Compound  Symmetry  Theory  Magnetic moment [μB per atom]
SnNb2Sb3  Fmm2  DFT-PBE  0.00
Sn3KSbTe5  Cm  DFT-r2SCAN  0.00
Hg6Si2O7  C2/m  DFT-r2SCAN  0.00
KSr3Ge4  Pmm2  DFT-PBEsol  0.00